When the (100) surface of P2PdRb2 in Cmcm, No. 63 (film thickness 13.0 Å) is calculated with DFT (PBEsol), the electron affinity (EA) is 1.9 eV.